Simulation summary

* zirconium nickel platinum germanide Zr₂NiPtGe₂ (P-4m2, tetragonal): PBEsol lattice constant a 4.215 Å, lattice constant c 18.11 Å, density 9.003 g/cm³, mean distance to the nearest neighbour 2.579 Å, mean distance from Zr to its 4 nearest neighbours 2.593 Å
* Ga₃P₂As (I-4m2, tetragonal): PBEsol lattice constant a 3.899 Å, lattice constant c 16.50 Å, density 4.581 g/cm³, mean distance to the nearest neighbour 2.376 Å, shortest distance between two atoms 2.366 Å